Calculated properties

LAK on r²SCAN geometries gives an O atom (bonded to 3 Ga; 2.71 Å from the defect) at an O vacancy (charge +2; the missing O was bonded to 1 Ga and 2 Zn; nearest metals Zn at 2.2 Å, Zn at 2.4 Å, Ga at 2.5 Å, Ga at 2.7 Å and Ga at 2.7 Å) in amorphous InGaZnO4 (cooled at 270 K/ps) (remark: such values missed their lab check; a learned potential made the glass; includes a lasting rearrangement of the glass; the sign means little, as η is near 1) a C_Q(¹⁷O) of -3.54 MHz.